Simulation summary

* CaZrPt2Al [I-4m2]: DFT-LDA (remark: doubtful: it includes the strain energy of another functional's geometry) enthalpy of formation -0.9 eV/atom